Task: estimate the r2SCAN+rVV10 with PBEsol's Born charges and ε∞ result for oxygen-deficient Sc-doped rutile TiO2 (2 Ti-site Sc and 1 O vacancy in 8 f.u.) (most stable structure found, P1 symmetry, monodomain (101) film epitaxially constrained to MoO2, axes referred to ideal rutile, evaluated at fixed strain and 0 K) (remark: this method missed its lab check; undoped rutile TiO2 comes out much too soft).
Answer: lowest principal static permittivity 17.3, middle principal static permittivity 38.4 and highest principal static permittivity 74.6